First-principles data

Formula, Case, Method, Remark, Result
amorphous In-Ga-Zn oxide (In:Ga:Zn = 3:2:1), "Ga atom (bonded to 6 O; 3.42 Å from the defect) at interstitial H (charge -1; as a hydroxyl; nearest metals In at 2.6 Å, In at 2.6 Å, Ga at 2.7 Å, In at 2.7 Å and Ga at 3.0 Å)", HSE06 on r2SCAN geometries, "such values missed their lab check; a learned potential made the glass; it may ionize in a larger cell; metals trap two of the electrons, and in HSE06 such forms are almost never as stable as charge +1", nuclear quadrupole coupling constant C_Q of ⁷¹Ga -15.9 MHz
"amorphous mixed oxide of indium, gallium and zinc in the atomic proportions 1:2:1", "Ga atom (bonded to 5 O; 3.70 Å from the defect) at an O vacancy holding one H (charge -1; as H on metal; the missing O was bonded to 1 In and 2 Zn; nearest metals Zn at 1.7 Å, Zn at 1.9 Å, In at 2.3 Å, Ga at 3.3 Å and Ga at 3.7 Å)", LAK on r2SCAN geometries, "such values missed their lab check; a learned potential made the glass; metals trap two of the electrons, and in HSE06 such forms are almost never as stable as charge +1; the sign means little, as η is near 1", nuclear quadrupole coupling constant C_Q of ⁷¹Ga -15.5 MHz
a-Ga-Zn-O (cation ratio Ga:Zn = 1:1), "Ga atom (bonded to 4 O; 2.62 Å from the defect) at interstitial H (charge -1; as a hydroxyl; nearest metals Zn at 2.5 Å, Ga at 2.6 Å, Ga at 2.6 Å, Zn at 2.7 Å and Zn at 2.9 Å)", LAK on r2SCAN geometries, such values missed their lab check; a learned potential made the glass; metals trap two of the electrons, nuclear quadrupole coupling constant C_Q of ⁷¹Ga -17.0 MHz
amorphous In-Ga-Zn oxide (In:Ga:Zn = 1:3:2), "Ga atom (bonded to 3 O and 1 H; to 4 O without the defect; 1.45 Å from the defect) at an O vacancy holding one H (charge -1; as H on metal; the missing O was bonded to 2 Ga and 1 Zn; nearest metals Ga at 1.5 Å, Ga at 1.6 Å, Zn at 2.0 Å, Ga at 3.5 Å and Zn at 3.5 Å)", r2SCAN, "such values missed their lab check; a learned potential made the glass; metals trap two of the electrons, and in HSE06 such forms are almost never as stable as charge +1", nuclear quadrupole coupling constant C_Q of ⁷¹Ga -15.6 MHz; electric field gradient asymmetry parameter 0.11
a-In-Ga-O (cation ratio In:Ga = 2:1), "Ga atom (bonded to 5 O at 1.88 to 2.15 Å), defect-free, quenched sample 7", r2SCAN, such values missed their lab check; a learned potential made the glass, nuclear quadrupole coupling constant C_Q of ⁷¹Ga 22.6 MHz; electric field gradient asymmetry parameter 0.72
amorphous Ga-Zn oxide (Ga:Zn = 1:2), "Ga atom (bonded to 4 O; 1.92 Å from the defect) at an O vacancy (charge +2; the missing O was bonded to 1 Ga and 2 Zn; nearest metals Ga at 1.9 Å, Zn at 2.6 Å, Zn at 3.0 Å, Ga at 3.0 Å and Zn at 3.6 Å)", HSE06 on r2SCAN geometries, such values missed their lab check; a learned potential made the glass, nuclear quadrupole coupling constant C_Q of ⁷¹Ga 26.2 MHz
amorphous Ga2O3, "Ga atom (bonded to 4 O; 3.39 Å from the defect) (the lower in coupling of 2 such) at interstitial H (charge -1; as a hydroxyl; nearest metals Ga at 2.4 Å, Ga at 2.6 Å, Ga at 3.0 Å, Ga at 3.4 Å and Ga at 3.4 Å)", HSE06 on r2SCAN geometries, such values missed their lab check; a learned potential made the glass; metals trap two of the electrons; includes a lasting rearrangement of the glass, nuclear quadrupole coupling constant C_Q of ⁷¹Ga -21.1 MHz
amorphous In-Ga-Zn oxide (In:Ga:Zn = 1:4:1), "Ga atom (bonded to 4 O at 1.83 to 1.87 Å) (the lower in coupling of 2 such), defect-free, quenched sample 8", HSE06 on r2SCAN geometries, such values missed their lab check; a learned potential made the glass, nuclear quadrupole coupling constant C_Q of ⁷¹Ga -14.0 MHz
"amorphous mixed oxide of indium, gallium and zinc in the atomic proportions 5:1:3", "Ga atom (bonded to 5 O at 1.84 to 1.99 Å), defect-free, quenched sample 5", HSE06 on r2SCAN geometries, "such values missed their lab check; a learned potential made the glass; the sign means little, as η is near 1", nuclear quadrupole coupling constant C_Q of ⁷¹Ga -11.2 MHz
amorphous InGaZnO4 (cooled at 3 K/ps), "Ga atom (bonded to 4 O; 1.83 Å from the defect) at an O vacancy with one H 4.4 Å away (charge +1; as H on metal; the missing O was bonded to 2 Ga and 1 Zn; the metals nearest to the vacant site are Ga at 1.8 Å, Ga at 2.0 Å, Zn at 2.7 Å, Zn at 2.9 Å and Zn at 3.2 Å)", LAK on r2SCAN geometries, such values missed their lab check; a learned potential made the glass, nuclear quadrupole coupling constant C_Q of ⁷¹Ga 26.7 MHz
a-In-Ga-O (cation ratio In:Ga = 1:5), "Ga atom (bonded to 5 O; 3.84 Å from the defect) at interstitial H (charge -1; as H on metal; nearest metals Ga at 1.5 Å, Ga at 2.3 Å, Ga at 2.9 Å, Ga at 3.3 Å and In at 3.4 Å)", LAK on r2SCAN geometries, such values missed their lab check; a learned potential made the glass; usually not the lowest form at this charge, nuclear quadrupole coupling constant C_Q of ⁷¹Ga 17.2 MHz
amorphous Ga-Zn oxide (Ga:Zn = 5:1), "Ga atom (bonded to 4 O; 3.37 Å from the defect) at an O vacancy (charge +2; the missing O was bonded to 3 Ga; nearest metals Ga at 2.0 Å, Ga at 2.1 Å, Ga at 2.7 Å, Ga at 2.7 Å and Zn at 3.2 Å)", LAK on r2SCAN geometries, such values missed their lab check; a learned potential made the glass, nuclear quadrupole coupling constant C_Q of ⁷¹Ga 16.7 MHz
a-In-Ga-O (cation ratio In:Ga = 1:2), "Ga atom (bonded to 4 O; to 6 O without the defect; 2.44 Å from the defect) at an O vacancy holding one H (charge -1; as H on metal; the missing O was bonded to 3 Ga; nearest metals Ga at 1.9 Å, Ga at 2.1 Å, Ga at 2.4 Å, Ga at 2.7 Å and Ga at 3.4 Å)", HSE06 on r2SCAN geometries, "such values missed their lab check; a learned potential made the glass; it may ionize in a larger cell; metals trap two of the electrons, and in HSE06 such forms are almost never as stable as charge +1", nuclear quadrupole coupling constant C_Q of ⁷¹Ga 24.7 MHz
"amorphous mixed oxide of indium, gallium and zinc in the atomic proportions 1:3:6", "Ga atom (bonded to 4 O; 4.00 Å from the defect) at an O vacancy with one H 2.5 Å away (charge -1; as H on metal; the missing O was bonded to 1 Ga and 2 Zn; the metals nearest to the vacant site are Zn at 1.3 Å, Ga at 1.7 Å, Ga at 2.8 Å, Zn at 2.9 Å and Zn at 3.4 Å)", r2SCAN, "such values missed their lab check; a learned potential made the glass; metals trap two of the electrons, and in HSE06 such forms are almost never as stable as charge +1", nuclear quadrupole coupling constant C_Q of ⁷¹Ga 10.0 MHz; electric field gradient asymmetry parameter 0.83
a-Ga-Zn-O (cation ratio Ga:Zn = 2:1), "Ga atom (bonded to 4 O; 2.42 Å from the defect) at interstitial H (charge -1; as a hydroxyl; nearest metals Ga at 2.4 Å, Ga at 2.4 Å, Ga at 2.6 Å, Ga at 2.9 Å and Ga at 3.0 Å)", r2SCAN, such values missed their lab check; a learned potential made the glass; metals trap two of the electrons; includes a lasting rearrangement of the glass, nuclear quadrupole coupling constant C_Q of ⁷¹Ga 14.0 MHz; electric field gradient asymmetry parameter 0.02
"amorphous mixed oxide of indium, gallium and zinc in the atomic proportions 2:3:1", "Ga atom (bonded to 4 O at 1.81 to 1.89 Å) (the 2nd highest in coupling of 3 such), defect-free, quenched sample 4", HSE06 on r2SCAN geometries, such values missed their lab check; a learned potential made the glass, nuclear quadrupole coupling constant C_Q of ⁷¹Ga -19.3 MHz
a-In-Ga-O (cation ratio In:Ga = 3:1), "Ga atom (bonded to 5 O; 3.04 Å from the defect) at an O vacancy with one H 2.6 Å away (charge -1; as H on metal; the missing O was bonded to 3 In; the metals nearest to the vacant site are In at 1.6 Å, In at 2.2 Å, In at 2.5 Å, In at 2.8 Å and Ga at 3.0 Å)", HSE06 on r2SCAN geometries, "such values missed their lab check; a learned potential made the glass; it may ionize in a larger cell; metals trap two of the electrons, and in HSE06 such forms are almost never as stable as charge +1", nuclear quadrupole coupling constant C_Q of ⁷¹Ga 23.4 MHz
"amorphous mixed oxide of indium, gallium and zinc in the atomic proportions 1:1:2", "Ga atom (bonded to 5 O; 3.56 Å from the defect) at interstitial H (charge -1; as H on metal; nearest metals Zn at 1.7 Å, Ga at 1.7 Å, Zn at 2.6 Å, Ga at 3.2 Å and In at 3.3 Å)", r2SCAN, such values missed their lab check; a learned potential made the glass; usually not the lowest form at this charge; includes a lasting rearrangement of the glass, nuclear quadrupole coupling constant C_Q of ⁷¹Ga -3.8 MHz; electric field gradient asymmetry parameter 0.81
a-In-Ga-O (cation ratio In:Ga = 1:1), "Ga atom (bonded to 4 O; 3.15 Å from the defect) at interstitial H (charge -1; as a hydroxyl; nearest metals In at 2.4 Å, Ga at 2.4 Å, Ga at 2.5 Å, Ga at 2.8 Å and Ga at 3.1 Å)", HSE06 on r2SCAN geometries, "such values missed their lab check; a learned potential made the glass; it may ionize in a larger cell; metals trap two of the electrons, and in HSE06 such forms are almost never as stable as charge +1", nuclear quadrupole coupling constant C_Q of ⁷¹Ga 16.6 MHz
"amorphous mixed oxide of indium, gallium and zinc in the atomic proportions 2:1:1", "Ga atom (with a share of the trapped electrons; neighbours O at 1.88, 1.92 and 1.99 Å; nearest metal Zn at 2.55 Å; 1.58 Å from the defect) at an O vacancy with one H 3.1 Å away (charge -1; as H on metal; the missing O was bonded to 1 Ga and 2 Zn; the metals nearest to the vacant site are Zn at 1.6 Å, Ga at 1.6 Å, Zn at 2.2 Å, Zn at 2.6 Å and In at 3.3 Å)", HSE06 on r2SCAN geometries, "such values missed their lab check; a learned potential made the glass; the structure isn't a minimum in HSE06; it may ionize in a larger cell; metals trap two of the electrons, and in HSE06 such forms are almost never as stable as charge +1", nuclear quadrupole coupling constant C_Q of ⁷¹Ga -21.0 MHz; electric field gradient asymmetry parameter 0.77